With r2SCAN+rVV10, we obtain for a (110)-oriented surface of NiPt2Co (Pmm2) (6.5 Å thick) (remark: doubtful) an electron spin polarization in an energy window around E_F of -72.11 %.

Calculations on a (100) film of TiCo2Al (about 9 Å thick (on the ordered crystal's own axes), with Ga for the outermost Al) with PBEsol yield an electron spin polarization in an energy window around E_F of -21.98 % and a highest spin moment of any atom of 1.042 μ_B.